First-principles data

Calculations on trigonal Nb₂C (space group P3̄m1) (biaxially strained by +2% in the (112̄0) plane) with MACE-MPA-0 (machine-learned potential) yield an average volume per atom of 14.4 Å³ per atom.
With PET-OMat-S (machine-learned potential), we obtain for tetragonal Fe₇Sn (space group I4/mmm) (-2% uniaxial strain parallel to [001]) a total energy per atom referenced to zero strain of 0.982 meV/atom and a stress along the uniaxial loading direction (positive for tension) of -1.333 GPa.
Calculations on cubic Au₃PO₄ (space group P4̄3m) with LAK yield a reflectance at 589 nm of 11.57 %, a RI at 589 nm of 1.870, an extinction coefficient κ (λ = 589 nm) of 0.471, a RI at 193 nm of 2.107 and an extinction coefficient κ (λ = 193 nm) of 0.656.
With DFT-PBEsol, we obtain for trigonal RuAgF₆ (space group P3̄1c) an electron effective mass of 2.97 m0.
Calculations on tetragonal HfPd (space group P4/nmm) with DFT (r2SCAN) yield an average volume per atom of 18.2 Å³ per atom.
With EAM (force field), we obtain for WMo2Ni (space group P4/mmm) a bulk modulus B of 122 GPa.
With DFT (r2SCAN), we obtain for tetragonal ordered PbS₀.₂₅Se₀.₅Te₀.₂₅ (space group P4/mmm) a heat of formation of -0.60 eV atom⁻¹.
Calculations on trigonal NbSnS₂Se₂ (space group P3̄m1) (+1% biaxial (0001) strain at constant perpendicular cell length) with r2SCAN+D3(BJ) yield a ⟨d_NN⟩ of 2.592 angstrom, a shortest Se nearest-neighbour distance of 2.623 angstrom and a longest Se bond length in the first coordination shell of 2.623 angstrom.